DFT results

At the DD-PBE0 on HSE06 geometries level, a Ru-for-Ti substitution (Ru_Ti) in rutile TiO2 (P42/mnm) (charge +1, spin 3/2, about D2h symmetry, nucleus: Ti with 6 O at 1.90 to 2.00 Å, 3.01 Å from the atom with the most spin, mean of 2 alike) (remark: not checked against measurements) shows an e²qQ/h of ⁴⁷Ti of -15.8 MHz.